surface reaction BHCl$_2$_ads → BCl$_2$_ads + H_ads on single-crystal Mo(111); r²SCAN+rVV10//rev-vdW-DF2 (remark: not checked against measurements); reaction energy (each species adsorbed separately): 0.38 eV
amorphous SiO2 with 4.1 OH per nm², carrying the product of O-H* + Mo(cht)(CO)3 → O-Mo(CO)3(cht·H)*, reaction Mo(CO)3(cht·H)* + H2 → Mo(CO)2(cht·H)(H2)* + CO, 1.45 nm² periodic slab model; HSE06-D3(BJ)//r²SCAN+rVV10 (remark: not checked against measurements; one patch of a glass that a learned potential made; the slab has a lower form); reaction energy (from the separated reactants to the separated products): 0.93 eV
the reaction SiClCH3* → SiCH3* + Cl* on Ir(111); r²SCAN+rVV10//rev-vdW-DF2 (remark: not checked against measurements); reaction energy (each species adsorbed separately): -0.36 eV
bare (10-10) surface of wurtzite ZnO, etch step HCl(g) → Cl (on 1 Zn) + H (on 1 O) (HCl splitting its H-Cl bond, starting over Zn and O), lateral cell size: 1.34 nm²; r²SCAN+rVV10 (remark: not checked against measurements); reaction energy (from the separated reactants to the product): -2.08 eV; energy of the same dissociation (from the separated reactants to its lowest product found, which may be bonded otherwise than in the equation): -2.23 eV
the reaction CCHCCHC* → CHCCHC* + C* on Rh(111); RPBE//rev-vdW-DF2 (remark: not checked against measurements); reaction energy (each species adsorbed separately): 0.02 eV
dissociation of adsorbed SiFI2 into adsorbed SiI2 and F on Si/Ti-terminated C54 TiSi2(131) (a < b < c setting); optB88-vdW//rev-vdW-DF2 (remark: not checked against measurements); reaction energy (each species adsorbed separately): -0.11 eV
amorphous TiO2, reaction Ti-O + H2 → Ti-H + H-O of one molecule with one Ti-O bond, at one 1.82 Å bond picked for a low product, with the attacked Ti bonded to 5 O, and the leaving O to 2 Ti at an angle of 146° to the bond; PBE0-D3(BJ) on r²SCAN+rVV10 geometries (remark: the same calculation in r2SCAN+rVV10 missed its lab check on reaction energies; a learned potential made the glass; other bonds change too; the search is unsure in glasses with a metal; reducing the cations instead may be far more favourable; the attacked bond doesn't fully break); reaction energy (from the free gas and the empty glass, negative if favourable): 0.41 eV
the reaction CH2NH* → CH2N* + H* on W(110); RPBE//rev-vdW-DF2 (remark: not checked against measurements); reaction energy (each species adsorbed separately): -0.65 eV
AlN(0001) with 0.75 ML NH$_2$ + 0.25 ML NH$_3$ on the surface Al atoms, reaction N-H* + HfCp2Cl2 → N-Hf(C5H5)2Cl* + HCl (HfCp2Cl2 = dichlorobis(cyclopentadienyl)hafnium), 1.00 nm² periodic slab model; r²SCAN+rVV10 (remark: not checked against measurements; crowded by its periodic images; the polar slab has an unscreened field); reaction energy (from the separated reactants to the separated products): 1.49 eV
dissociation of SiHCl$_3$* into SiHCl$_2$* and Cl* on Si-terminated hexagonal MoSi$_2$(10-11); r²SCAN+rVV10//rev-vdW-DF2 (remark: not checked against measurements); reaction energy (each species adsorbed separately): -0.85 eV
bare monoclinic ZrO$_2$(-111), reaction HfCl3* → HfCl2* + Cl* (further dissociation; following HfCl4 → HfCl3* + Cl*; the grafted Hf is bonded to two O of the surface), 1.33 nm² simulation cell; rev-vdW-DF2//r²SCAN+rVV10 (remark: not checked against measurements); reaction energy: 0.60 eV; reaction energy (to the product, at the best site found): 0.49 eV
the reaction ZnCl* → Zn* + Cl* on Ru(0001); optB88-vdW//rev-vdW-DF2 (remark: this method puts whole depositions too far uphill); reaction energy (each species adsorbed separately): -0.55 eV
a-HfO$_2$ with a surface OH coverage of 6.7 per nm², reaction O-H* + Ta(NMe2)5 → O-Ta(NMe2)4* + HNMe2 (Ta(NMe2)5 = pentakis(dimethylamido)tantalum), 1.19 nm² periodic slab model; rev-vdW-DF2//r²SCAN+rVV10 (remark: not checked against measurements; one patch of a glass that a learned potential made); reaction energy (from the separated reactants to the adsorbed products): -1.29 eV; reaction energy (from the separated reactants to the separated products): -0.62 eV; reaction energy (from the separated reactants to the separated products, with the surface annealed): -1.23 eV; desorption energy of the gaseous product: 0.67 eV
reaction Mo((CH3)3CN)* → Mo(CH3C(CH2)(CH3)N)* + H* on Mo/N-terminated β-Mo2N(001); RPBE//rev-vdW-DF2 (remark: this method puts whole depositions too far uphill; the program warned about an electronic state); reaction energy (each species adsorbed separately): 0.31 eV
a-Si$_3$N$_4$ surface bearing 4.3 NH$_2$ groups and 4.3 NH groups per nm², reaction N-H* + MoO2Cl2 → N-MoO2Cl* + HCl at a full inhibitor layer of butyltrihydroxysilane (bound by Si(nBu)(OH)3 + NH2* → SiC4H11O3* + NH3; 3.4 per nm²), 1.16 nm² periodic slab model; HSE06-D3(BJ)//r²SCAN+rVV10 (remark: not checked against measurements; its edge-sharing tetrahedra may be unusually reactive; one patch of a glass that a learned potential made; other bonds change too; the slab has a lower form); reaction energy (from the separated reactants to the adsorbed products): 0.45 eV
hydroxyl-terminated α-Al$_2$O$_3$(0001), 15.3 bridging OH per nm², reaction O-H* + O-GaEt2* → (O)2GaEt* + C2H6 (later ligand exchange; following O-H* + GaEt3 → O-GaEt2* + C2H6; the grafted Ga is bonded to one O and one OH of the surface), 1.37 nm² simulation cell; r²SCAN+rVV10 (remark: not checked against measurements); reaction energy (to the separated products): -0.26 eV; reaction energy (to the separated products, at the best site found): -0.83 eV; reaction energy (to the adsorbed products, before desorption): -0.57 eV; desorption energy of the gaseous product: 0.31 eV
the reaction Ni(CH3N(CH2)CH2CH2N(CH3)CH3)* → Ni* + CH3N(CH2)CH2CH2N(CH3)CH3* on Al/Ni-terminated NiAl(110); r²SCAN+rVV10//rev-vdW-DF2 (remark: this method puts whole depositions too far uphill); reaction energy (each species adsorbed separately): 0.63 eV
the reaction CoCl2* + H* → CoCl* + HCl* on Co(0001); RPBE//rev-vdW-DF2 (remark: this method puts whole depositions too far uphill); reaction energy (each species adsorbed separately): 1.38 eV
Al(CH$_3$)$_2$I(ads) → Al(CH$_3$)I(ads) + CH$_3$(ads) on Cu(111); RPBE//rev-vdW-DF2 (remark: this method puts whole depositions too far uphill; a bond is so stretched that an adsorbate may be little more than its pieces); reaction energy (each species adsorbed separately): 0.54 eV
reaction Ru(EtCp)2* + H* → Ru(EtCp)* + EtCpH* on Ru/Si-terminated CsCl-type RuSi(110), EtCpH: 1-ethylcyclopentadiene; r²SCAN+rVV10//rev-vdW-DF2 (remark: this method puts whole depositions too far uphill); reaction energy (each species adsorbed separately): -1.10 eV
dissociation of adsorbed Al(CH$_3$CH(CH$_2$)CH$_3$)F$_2$ into adsorbed Al(CH$_3$CH(CH$_2$)CH$_3$)F and F on Al/Rh-terminated RhAl(110); RPBE//rev-vdW-DF2 (remark: this method puts whole depositions too far uphill); reaction energy (each species adsorbed separately): 0.54 eV
the reaction Al(N(CH3)2)2* + TiBr4* → Al(N(CH3)2)2Br* + TiBr3* on Al-terminated Al3Ti(110); r²SCAN+rVV10//rev-vdW-DF2 (remark: this method puts whole depositions too far uphill; may include the slab's own magnetism; the program warned about an electronic state); reaction energy (each species adsorbed separately): -0.16 eV
reaction ring-C6* → chain-C6* on Al/Ir-terminated IrAl(110), chain-C6: a chain of bare carbon atoms, ring-C6: a ring of bare carbon atoms; optB88-vdW//rev-vdW-DF2 (remark: not checked against measurements); reaction energy (each species adsorbed separately): -0.86 eV
surface decomposition of H$_2$O* to OH* + H* on the Al termination of Al$_3$Ta(110); r²SCAN+rVV10//rev-vdW-DF2 (remark: not checked against measurements); reaction energy (each species adsorbed separately): -0.84 eV
otherwise clean Si$_{0.5}$Ge$_{0.5}$(001)(2×1) of an unrelaxed epilayer lattice-locked to silicon, −2.0% biaxial strain, reaction SiCl3* → SiCl2* + Cl* (decomposition of an adsorbed fragment; the group's Cl moves to a surface Si atom that is two bonds from its site, and its Si atom bonds to a surface Ge atom that is two bonds from its site) at the two atoms of one dimer (Si-SiCl3 and Si-Cl), 2.36 nm² simulation cell; RPBE//r²SCAN+rVV10 (remark: not checked against measurements; a state with two lone dangling bonds may have a lower, spin-polarized form; one random arrangement of the alloy; the reference surface relaxed to a lower form); reaction energy: 0.21 eV
the reaction SiHI3* → SiI3* + H* on Si-terminated NbSi2(10-12); optB88-vdW//rev-vdW-DF2 (remark: not checked against measurements; an adsorbate has partly split); reaction energy (each species adsorbed separately): -0.39 eV
surface reaction AlH$_3$Br* → AlH$_2$Br* + H* on the Al-terminated γ-TiAl(110) surface; RPBE//rev-vdW-DF2 (remark: this method puts whole depositions too far uphill; a bond is so stretched that an adsorbate may be little more than its pieces); reaction energy (each species adsorbed separately): -0.22 eV
the reaction SiHF* → SiF* + H* on Si-terminated NiSi2(111); optB88-vdW//rev-vdW-DF2 (remark: not checked against measurements); reaction energy (each species adsorbed separately): 0.10 eV
loss of one H atom from adsorbed CH$_2$NH$_2$ to the Ni/Si-terminated NiSi(111) surface, leaving CH$_2$NH* and H*; optB88-vdW//rev-vdW-DF2 (remark: not checked against measurements); reaction energy (each species adsorbed separately): -0.60 eV
the reaction CH2CCHCCH2* → CH2CCH* + CH2C* on Al/Sc-terminated Al3Sc(111); rev-vdW-DF2 (remark: not checked against measurements); reaction energy (each species adsorbed separately): 0.20 eV
amorphous SiOCN containing 11 atomic percent hydrogen (modeled as Si$_{40}$O$_{40}$N$_{18}$C$_{10}$H$_{14}$), reaction Si-O + H2 → Si-H + H-O of one molecule with one Si-O bond, avg. over 3 typical bond sites; r²SCAN+rVV10 (remark: this method missed its lab check on reaction energies; the glass is a bond-switching model; at some sites the attacked bond doesn't fully break); reaction energy (from the free gas and the empty glass, negative if favourable): 1.99 eV
bare (111) face of platinum, reaction SiMe2(NMe2)2 → SiMe2(NMe2)* + NMe2* (SiMe2(NMe2)2 = bis(dimethylamino)dimethylsilane), 1.07 nm² periodic slab model; optB88-vdW//r²SCAN+rVV10 (remark: not checked against measurements; its electronic state is in doubt); reaction energy (from the separated reactants to the adsorbed products, with the surface annealed): -2.11 eV